Q: What does rev-vdW-DF2 give for the decomposition of adsorbed Al(N(CH3)2)3I to adsorbed Al(N(CH3)2)3 and adsorbed I on Al3Sc(111) terminated by both Al and Sc (remark: this method puts whole depositions too far uphill)?
A: The energy change of the surface reaction, each species adsorbed on its own is -0.31 eV.

Q: What does rev-vdW-DF2 give for the reaction Ti(CH3CH(CH2)CH3)(CH3)Cl2* → Ti(CH3)Cl2* + CH3CH(CH2)CH3* on Al-terminated γ-TiAl(110) (remark: this method puts whole depositions too far uphill)?
A: The energy change of the surface reaction, each species adsorbed on its own is 0.30 eV.

Q: What does HSE06-D3(BJ)//r2SCAN+rVV10 give for the reaction O-H* + HfCp(NMe2)3 → O-Hf(C5H5)(NMe2)2* + HNMe2 (HfCp(NMe2)3 = (cyclopentadienyl)tris(dimethylamido)hafnium) at a full inhibitor layer of pivalic acid (bound by tBuCOOH + OH* → C5H9O2* + H2O; 2.8 per nm²), less one molecule per cell, on a-SiO2 (4.1 OH/nm²) (surface cell area 1.45 nm²) (remark: not checked against measurements; one patch of a glass that a learned potential made; the slab has a lower form)?
A: The reaction energy from the separated reactants to the adsorbed products is -0.34 eV.

Task: estimate the r2SCAN+rVV10//rev-vdW-DF2 result for the surface reaction CH3CH2CH2_ads → CH3CHCH2_ads + H_ads on NiSi(111), Ni/Si termination (remark: not checked against measurements).
Answer: energy change of the surface reaction, each species adsorbed on its own -0.31 eV